{"compound": "H-covered InN(0001)-2×2 with N adatoms", "system": "reaction AlCl3(g) + H* → AlCl2* + HCl(g) (exchange with a surface group; the molecule's Cl atom bonds to the surface group's H atom, and the rest of the molecule stays on the surface) at a surface N adatom, 1.30 nm² cell", "method": "r²SCAN+rVV10", "remark": "the saddle may be that of another motion", "Bader charge on the reacting N atom in the transition state [e]": -1.85, "Bader charge on the reacting H atom in the transition state [e]": 0.34, "Bader charge on the reacting Al atom in the transition state [e]": 2.45, "Bader charge on the reacting Cl atom in the transition state [e]": -0.35}